Calculated properties

an O dangling bond (backed by one Ge) near the interface of GeO2 on Ge(110) (1.6 Å into the amorphous GeO2 from interface 1, Fermi level at the VBM of Ge, against H2 molecules) was studied in r2SCAN (remark: one site in one model; the defect moves or rebonds away from this site; a nearby site is lower; a lower state of another sort isn't counted; not checked against measurements), where its defect formation energy from the H-passivated site, charge state +1 equals 2.31 eV.